{"formula": "zincblende Si0.5Ge0.5", "case": "B-vacancy pair (BSi–VSi), an ordered alloy, net spin 1 μB at charge -2 and 0 μB at charge -3", "xc": "r²SCAN", "remark": "the spin is unsure; the same atoms are lower as another defect; the pair isn't bound at some charges; one charge would lose its carrier to a band; such energies were too low in their lab check", "vertical emission energy for radiative hole capture at charge state -3 [eV]": 0.74}